{"compound": "Si(100)-(2×1):H with one H on each dimer atom", "system": "etch step Cl(g) → Cl (on its neighbour Si), with none of the surface's bonds parted (the first reaction of Cl• near the Si-Si back bond of (*Si)2SiCl2; once the site has reacted with 1 HCl), 1.18 nm^2 surface supercell", "method": "rev-vdW-DF2//r2SCAN+rVV10", "remark": "r2SCAN+rVV10 missed its lab check on barriers; a barrierless path may exist; a structure isn't fully relaxed; another bond may react more easily; its electronic state is in doubt; semilocal DFT tends to lower or remove radicals' barriers; the etchant has already bound at the start; the saddle covers only part of the step; the saddle may be that of another motion", "reverse barrier [eV]": 0.06}
{"compound": "α-cristobalite SiO2(101) slab terminated by 4.9 single Si–OH groups per nm² of surface", "system": "etch step (*O)3Si(SH) + HCl(g) → (*O)3SiCl + H2S(g) (HCl replacing SH), supercell cross-section 1.63 nm²", "method": "r2SCAN+rVV10", "remark": "this method missed its lab check on barriers; a higher saddle may lie on the way; a lower path may exist; the saddle covers only a later part of the step; the saddle covers only part of the step", "reverse barrier (from the adsorbed products) [eV]": 1.58}